Simulation summary

We ran SevenNet-0+D3(BJ) (machine-learned potential) on ZnCdSbN3 (Cm) and found that its G_VRH is 42.14 GPa, its E_VRH is 113.8 GPa, its Hill-averaged Poisson ratio is 0.351, its polycrystalline longitudinal sound velocity is 5.299 km s⁻¹, its shear sound speed (polycrystalline) is 2.540 km s⁻¹ and its Debye temperature from elastic constants is 348.9 K. We ran SevenNet-l3i5 (machine-learned potential) on the lanthanum chromium carbide La2Cr2C3 (C2/m) and found that its G_VRH is 31.32 GPa, its E_VRH is 86.10 GPa, its Hill-averaged Poisson ratio is 0.374, its polycrystalline longitudinal sound velocity is 4.915 km s⁻¹, its shear sound speed (polycrystalline) is 2.202 km s⁻¹ and its Debye temperature from elastic constants is 297.6 K. When intermetallic Au2SnBi (P3m1) is calculated with SevenNet-l3i5 (machine-learned potential), the G_VRH is 10.17 GPa, the E_VRH is 29.12 GPa, the single-crystal elastic constant C11 is 85.25 GPa, the single-crystal elastic constant C12 is 65.77 GPa, the single-crystal elastic constant C13 is 64.96 GPa and the single-crystal elastic constant C33 is 79.85 GPa. We ran MACE-MPA-0 (machine-learned potential) on the rhenium silicide Re3Si (Fm-3m) (same cell size and shape as Ti3Si) and found that its G_VRH is 45.64 GPa, its E_VRH is 128.9 GPa, its single-crystal elastic constant C11 is 271.6 GPa, its single-crystal elastic constant C12 is 230.6 GPa, its single-crystal elastic constant C44 is 77.39 GPa and its Hill-averaged Poisson ratio is 0.412. When Ti5W3C2N2 (C2) is calculated with PET-OMat-S (machine-learned potential), the G_VRH is 73.30 GPa, the E_VRH is 195.7 GPa, the Hill-averaged Poisson ratio is 0.335, the polycrystalline longitudinal sound velocity is 5.672 km s⁻¹, the shear sound speed (polycrystalline) is 2.826 km s⁻¹ and the Debye temperature from elastic constants is 404.6 K. When the tantalum tungsten aluminum carbide TaW2AlC2 (P63/mmc) is calculated with PET-OMat-S (machine-learned potential), the G_VRH is 116.6 GPa, the E_VRH is 299.2 GPa, the single-crystal elastic constant C11 is 376.8 GPa, the single-crystal elastic constant C12 is 142.6 GPa, the single-crystal elastic constant C13 is 174.9 GPa and the single-crystal elastic constant C33 is 334.3 GPa. We ran PET-OMat-S (machine-learned potential) on intermetallic Sc4CoAg2Ga (R-3m) and found that its G_VRH is 31.06 GPa, its E_VRH is 83.22 GPa, its single-crystal elastic constant C11 is 130.5 GPa, its single-crystal elastic constant C12 is 72.36 GPa, its single-crystal elastic constant C13 is 56.49 GPa and its single-crystal elastic constant C33 is 146.3 GPa. We ran r²SCAN on PdSiS (Pca21) and found that its G_VRH is 67.73 GPa, its E_VRH is 172.2 GPa, its Hill-averaged Poisson ratio is 0.272, its polycrystalline longitudinal sound velocity is 6.207 km s⁻¹ and its shear sound speed (polycrystalline) is 3.476 km s⁻¹. We ran PET-MAD-S 1.6 (machine-learned potential) on ScPd6Ge2 (P-62m) and found that its G_VRH is 35.60 GPa, its E_VRH is 98.34 GPa, its single-crystal elastic constant C11 is 192.0 GPa, its single-crystal elastic constant C12 is 141.2 GPa, its single-crystal elastic constant C13 is 108.9 GPa and its single-crystal elastic constant C33 is 159.6 GPa. When intermetallic IrCo5Ag2 (Amm2) is calculated with MACE-MPA-0 (machine-learned potential), the G_VRH is 26.32 GPa, the E_VRH is 74.69 GPa, the Hill-averaged Poisson ratio is 0.419, the polycrystalline longitudinal sound velocity is 4.149 km s⁻¹, the shear sound speed (polycrystalline) is 1.548 km s⁻¹ and the Debye temperature from elastic constants is 220.9 K. We ran r²SCAN on the copper mercury gallium telluride CuHg2GaTe4 (I-4) and found that its G_VRH is 19.44 GPa, its E_VRH is 51.22 GPa, its single-crystal elastic constant C11 is 63.35 GPa, its single-crystal elastic constant C12 is 38.78 GPa, its single-crystal elastic constant C13 is 38.83 GPa and its single-crystal elastic constant C33 is 60.97 GPa. We ran PET-OMat-S (machine-learned potential) on intermetallic TaCr4Al3 (P4/mmm) and found that its G_VRH is 78.37 GPa, its E_VRH is 197.7 GPa, its single-crystal elastic constant C11 is 221.0 GPa, its single-crystal elastic constant C12 is 121.0 GPa, its single-crystal elastic constant C13 is 86.33 GPa and its single-crystal elastic constant C33 is 214.7 GPa. When TlHBr2 (I4/mcm) is calculated with SG4, the G_VRH is 6.77 GPa, the E_VRH is 17.77 GPa, the single-crystal elastic constant C11 is 28.11 GPa, the single-crystal elastic constant C12 is 16.59 GPa and the single-crystal elastic constant C13 is 11.52 GPa. When ZnB2O4 (I4/m) is calculated with MACE-MPA-0 (machine-learned potential), the G_VRH is 35.48 GPa, the E_VRH is 82.87 GPa, the single-crystal elastic constant C11 is 108.3 GPa, the single-crystal elastic constant C12 is 18.78 GPa, the single-crystal elastic constant C13 is -36.57 GPa and the single-crystal elastic constant C33 is 283.6 GPa. When the nickel telluride NiTe2 (Pa-3) is calculated with r²SCAN, the G_VRH is 37.07 GPa, the E_VRH is 96.60 GPa, the single-crystal elastic constant C11 is 132.7 GPa, the single-crystal elastic constant C12 is 56.05 GPa, the single-crystal elastic constant C44 is 36.25 GPa and the Hill-averaged Poisson ratio is 0.303. When Ba5As2OSe (P4/mmm) (same cell size and shape as Ba5Sb2OSe) is calculated with MACE-MPA-0 (machine-learned potential), the G_VRH is 16.33 GPa, the E_VRH is 40.18 GPa, the single-crystal elastic constant C11 is 55.52 GPa, the single-crystal elastic constant C12 is 7.05 GPa, the single-crystal elastic constant C13 is 13.07 GPa and the single-crystal elastic constant C33 is 46.25 GPa. We ran MACE-MPA-0 (machine-learned potential) on intermetallic Mn3Fe4 (I4/mmm) and found that its G_VRH is 78.59 GPa, its E_VRH is 189.7 GPa, its single-crystal elastic constant C11 is 157.9 GPa, its single-crystal elastic constant C12 is 81.85 GPa, its single-crystal elastic constant C13 is 85.62 GPa and its single-crystal elastic constant C33 is 149.5 GPa. When intermetallic Co5CuIn6 (Cmmm) is calculated with r²SCAN (remark: doubtful), the G_VRH is 56.55 GPa, the E_VRH is 146.4 GPa, the Hill-averaged Poisson ratio is 0.294, the polycrystalline longitudinal sound velocity is 4.545 km s⁻¹, the shear sound speed (polycrystalline) is 2.454 km s⁻¹ and the Debye temperature from elastic constants is 327.6 K. When Ca5Au4Cd (P4/mmm) is calculated with SevenNet-0 (machine-learned potential), the G_VRH is 15.36 GPa, the E_VRH is 41.14 GPa, the single-crystal elastic constant C11 is 63.17 GPa, the single-crystal elastic constant C12 is 34.50 GPa, the single-crystal elastic constant C13 is 33.47 GPa and the single-crystal elastic constant C33 is 55.61 GPa. When CaPbTe2 (P4/mmm) is calculated with SG4, the G_VRH is 23.93 GPa, the E_VRH is 60.68 GPa, the single-crystal elastic constant C11 is 75.96 GPa, the single-crystal elastic constant C12 is 45.08 GPa and the single-crystal elastic constant C13 is 9.19 GPa. When MnFe4Ni15 (P4/mmm) is calculated with MEAM (force field), the G_VRH is 89.40 GPa, the E_VRH is 230.7 GPa, the single-crystal elastic constant C11 is 274.9 GPa, the single-crystal elastic constant C12 is 136.8 GPa, the single-crystal elastic constant C13 is 137.1 GPa and the single-crystal elastic constant C33 is 276.3 GPa. We ran EAM (force field) on intermetallic MoAg (Pmma) and found that its G_VRH is 35.71 GPa, its E_VRH is 98.55 GPa, its Hill-averaged Poisson ratio is 0.380, its polycrystalline longitudinal sound velocity is 4.352 km s⁻¹, its shear sound speed (polycrystalline) is 1.916 km s⁻¹ and its Debye temperature from elastic constants is 248.5 K. When intermetallic Pd6Ni2AuSn3 (C2/m) is calculated with MACE-MPA-0 (machine-learned potential), the G_VRH is 48.88 GPa, the E_VRH is 131.2 GPa, the Hill-averaged Poisson ratio is 0.342, the polycrystalline longitudinal sound velocity is 4.261 km s⁻¹, the shear sound speed (polycrystalline) is 2.086 km s⁻¹ and the Debye temperature from elastic constants is 276.1 K. We ran MACE-MPA-0 (machine-learned potential) on the cesium sodium osmium oxide CsNaOsO4 (I-4) and found that its G_VRH is 4.66 GPa, its E_VRH is 12.78 GPa, its single-crystal elastic constant C11 is 32.70 GPa, its single-crystal elastic constant C12 is 9.45 GPa, its single-crystal elastic constant C13 is 11.38 GPa and its single-crystal elastic constant C33 is 21.96 GPa.